Calculated properties

Ca2OSe (Cmcm) by DFT (r2SCAN) → computed bandgap energy 2.34 eV
FNiSe5Si2 (C2/m) by r2SCAN+rVV10 → crystallographic density Dx 4.25 g/cm^3, formation energy with respect to competing phases 53 meV atom⁻¹, cohesion energy 4.03 eV/atom, DOS at EF 0.13 per eV per atom
MoN2Zr (Pnma), (1 1 2) face by DFT (r2SCAN) → surface energy σ 2.01 J m-2
FeHMnO3 (Cmc21) by r2SCAN+U+rVV10 → crystallographic density Dx 4.55 g/cm^3
K11Co13O24 (P1) by r2SCAN+U → magnetic moment 0.04 Bohr magnetons per atom
AgPdRbSe2 (P21/m) by DD-r2SCANH with spin-orbit coupling → DD-r2SCANH minimum direct gap minus fundamental gap 0.67 eV
Ni2TaTe2 (Pnma) by phonons alone in r2SCAN, at 300 K → r2SCAN electron mean free path at 300 K 4.1 nm
BiCu3O4 (Ibam) by r2SCAN+rVV10 → crystallographic density Dx 7.17 g/cm^3, formation energy with respect to competing phases 176 meV atom⁻¹, cohesion energy 4.05 eV/atom